First-principles data

Within ωB97X-D3(BJ), the gas-phase insertion reaction of SiH2 with TaBr5 giving Ta(SiH2Br)Br4 (remark: the bond is only partly broken in the product) is found to have a Hirshfeld (stockholder) charge of tantalum in the product of 0.36 e and a Hirshfeld (stockholder) charge of silicon in the product of 0.17 e.